Simulation summary

amorphous multicomponent oxide with In, Ga and Zn cations in a mole ratio of 1:1:4, O atom (bonded to 1 In, 1 Ga and 1 Zn at 1.84 to 2.20 Å), no defects, quench #6 by r2SCAN (remark: such values missed their lab check; a learned potential made the glass) -> NQCC C_Q for ¹⁷O 3.75 MHz, EFG tensor asymmetry 0.37
low-cristobalite SiO2(101) (single-silanol coverage: 4.9 nm⁻²), band of the O-H stretch of weakly hydrogen-bonded OH bonded to Si (the lower in wavenumber of 2 such; one mode per cell) at the reacting site before the step O-H* + Ir(MeCp)(chd) → O-Ir(chd)* + MeCpH (chd = 1,3-cyclohexadiene), cell area 1.6 nm² by PBEsol (remark: not checked against measurements) -> out-of-plane IR intensity per cell 14 km/mol
SiO2 on polar GaN surfaces, added Si atom (bonded to 3 N at 1.68 to 1.70 Å; 1.3 Å into the GaN from the interface at the Ga face (0001) of GaN) at a Ga dangling bond (backed by three N) with Si in place of the Ga (charge +2; 1.3 Å into the GaN from the interface at the Ga face (0001) of GaN) in a stack by HSE06 (remark: one small model of the interface) -> q_IAO(Si) in the ground state 1.51 e
InGaZnO4, recoiling O atom, layered, Ga/Zn-ordered structure, axes b < a < c, bonded to 1 Ga and 3 In, 182-atom cell at 0 K, kicked about 3° off [100], 62° from pointing at a bonded neighbour, on a line that passes 0.9 Å from the In atom 3.9 Å ahead by r2SCAN molecular dynamics (remark: may be off, as a trajectory didn't conserve energy well) -> max. KE of any other atom (E_PKA = 14.3 eV) 1.0 eV